Computed values

Crystal	Functional	Result
ZnCl2 + SiH3 → ZnCl + SiH3Cl (abstraction, gas phase)	ωB97X-D3(BJ)	q_Hirshfeld(Zn) in product 1 0.33 e; Si-Cl bond length in the second product (bond formed by the reaction) 2.05 Å; Si-Cl Mayer BO (bond formed, product 2) 1.13; Hirshfeld partial charge q(Si) in the second product 0.34 e
the gas-phase abstraction ZnCl2 + H → ZnCl + HCl	ωB97X-D3(BJ)	q_Hirshfeld(Zn) in product 1 0.33 e; H-Cl bond length in the second product (bond formed by the reaction) 1.28 Å; H-Cl Mayer BO (bond formed, product 2) 0.99
the gas-phase abstraction Zn(CH3)2 + CH3 → Zn(CH2)(CH3) + CH4	ωB97X-D3(BJ)	q_Hirshfeld(Zn) in product 1 0.46 e; C-H bond length in the second product (bond formed by the reaction) 1.10 Å; C-H Mayer BO (bond formed, product 2) 1.00; Hirshfeld partial charge q(C) in the second product -0.17 e